Calculated properties

Compound, Symmetry, System, Functional, Remark, Result
rhombohedral Sb2Te3, -, electrons as charge carriers, HSE06 with spin–orbit coupling, -, Seebeck coefficient at 900 K (doping 1e+18 per cm³) 18 μV/K
Bi4SnTe7, #164, electrons as charge carriers, r²SCAN with spin–orbit coupling, "The undoped crystal's own electrons and holes change the coefficient by 10 μV/K or more up to 10¹⁹ per cm³ at 300 K, up to 10²⁰ at 600 K and up to 10²⁰ at 900 K, and the second set's often at heavier doping and lower temperature too. Those values, of which some even have their sign reversed, hang on the gap, and on giving electrons and holes the same relaxation time. r2SCAN usually makes a gap too narrow. HSE06 gives these bands a gap of 0.06 eV", Seebeck coefficient at 900 K (doping 1e+18 per cm³) -25 μV/K; Seebeck coefficient at 900 K (doping 1e+19 per cm³) -32 μV/K
BeS, #186, p-type transport, HSE06 with spin–orbit coupling, -, Seebeck coefficient at 900 K (doping 1e+18 per cm³) 717 μV/K; Seebeck coefficient at 900 K (doping 1e+19 per cm³) 519 μV/K; Seebeck coefficient at 900 K (doping 1e+20 per cm³) 325 μV/K; Seebeck coefficient at 900 K (doping 1e+21 per cm³) 153 μV/K
CsAlSiO4, Pna21, holes, HSE06 with spin–orbit coupling, -, Seebeck coefficient at 900 K (doping 1e+18 per cm³) 835 μV/K; Seebeck coefficient at 900 K (doping 1e+19 per cm³) 636 μV/K; Seebeck coefficient at 900 K (doping 1e+20 per cm³) 438 μV/K; Seebeck coefficient at 900 K (doping 1e+21 per cm³) 240 μV/K
BiP5, #11, p-type transport, HSE06 with spin–orbit coupling, -, Seebeck coefficient at 900 K (doping 1e+19 per cm³) -4 μV/K
LaGa3(BO3)4, #155, electrons as charge carriers, HSE06 with spin–orbit coupling, -, Seebeck coefficient at 900 K (doping 1e+18 per cm³) -681 μV/K; Seebeck coefficient at 900 K (doping 1e+19 per cm³) -483 μV/K; Seebeck coefficient at 900 K (doping 1e+20 per cm³) -290 μV/K; Seebeck coefficient at 900 K (doping 1e+21 per cm³) -113 μV/K
Hf2TlC, P63/mmc, holes, HSE06 with spin–orbit coupling, -, Seebeck coefficient at 900 K (doping 1e+18 per cm³) 8 μV/K; Seebeck coefficient at 900 K (doping 1e+19 per cm³) 8 μV/K; Seebeck coefficient at 900 K (doping 1e+20 per cm³) 9 μV/K
CaB2O4-I, -, p-type transport, HSE06 with spin–orbit coupling, -, Seebeck coefficient at 900 K (doping 1e+18 per cm³) 825 μV/K; Seebeck coefficient at 900 K (doping 1e+19 per cm³) 626 μV/K; Seebeck coefficient at 900 K (doping 1e+20 per cm³) 428 μV/K; Seebeck coefficient at 900 K (doping 1e+21 per cm³) 236 μV/K
C11H9CuIN3O, #2, p-type transport, r²SCAN with spin–orbit coupling, "The undoped crystal's own electrons and holes change the coefficient by 10 μV/K or more up to 10¹⁹ per cm³ at 900 K, and the second set's often at heavier doping and lower temperature too. Those values, of which some even have their sign reversed, hang on the gap, and on giving electrons and holes the same relaxation time. r2SCAN usually makes a gap too narrow. HSE06 gives these bands a gap of 2.62 eV; The holes are so heavy that they may hop rather than move in bands, which the calculation assumes", Seebeck coefficient at 900 K (doping 1e+19 per cm³) 223 μV/K; Seebeck coefficient at 900 K (doping 1e+21 per cm³) 164 μV/K
Sb2Se2S, #166, p-type transport, HSE06 with spin–orbit coupling, -, Seebeck coefficient at 900 K (doping 1e+21 per cm³) 115 μV/K
CaCuScTe2Se, #63, electrons as charge carriers, r²SCAN with spin–orbit coupling, "The undoped crystal's own electrons and holes change the coefficient by 10 μV/K or more up to 10¹⁸ per cm³ at 600 K and up to 10¹⁹ at 900 K, and the second set's often at heavier doping and lower temperature too. Those values, of which some even have their sign reversed, hang on the gap, and on giving electrons and holes the same relaxation time. r2SCAN usually makes a gap too narrow. HSE06 gives these bands a gap of 0.84 eV", Seebeck coefficient at 900 K (doping 1e+18 per cm³) 2 μV/K
AgAuTeSe3, P21/m, holes, r²SCAN with spin–orbit coupling, "The undoped crystal's own electrons and holes change the coefficient by 10 μV/K or more up to 10¹⁹ per cm³ at 300 K, up to 10²⁰ at 600 K and up to 10²⁰ at 900 K, and the second set's often at heavier doping and lower temperature too. Those values hang on the overlap, and on giving electrons and holes the same relaxation time. r2SCAN can close a real gap. HSE06 gives these bands a gap of 0.28 eV", Seebeck coefficient at 900 K (doping 1e+18 per cm³) 1 μV/K; Seebeck coefficient at 900 K (doping 1e+19 per cm³) 13 μV/K